Computed values

formula; space group; case; method; remark; heat of solution of copper (references: bulk Cu and bulk W) [eV]
C1 W2; P-31m, #162; point defect Cu_W; optB86b-vdW on r²SCAN geometries; not checked against measurements; 1.22